We ran DFT (r2SCAN) on tetragonal YAuAl3 in I4mm and found that its plasma frequency is 4.3 eV, its root-mean-square Fermi velocity is 0.76 ×10⁶ m/s, its logarithmic moment ω_ln of the Eliashberg function is 14 meV, its ħω̄_2 is 22 meV, its EPC constant λ × second moment of the phonon energy ⟨ω²⟩ is 130 meV² and its median phonon energy weighted by α²F(ω)/ω is 13 meV.
We ran DFT (r2SCAN) on tetragonal NdAg2Si2 in I4/mmm and found that its plasma frequency is 4.4 eV, its root-mean-square Fermi velocity is 0.82 ×10⁶ m/s, its logarithmic moment ω_ln of the Eliashberg function is 18 meV, its ħω̄_2 is 24 meV, its EPC constant λ × second moment of the phonon energy ⟨ω²⟩ is 120 meV² and its median phonon energy weighted by α²F(ω)/ω is 14 meV.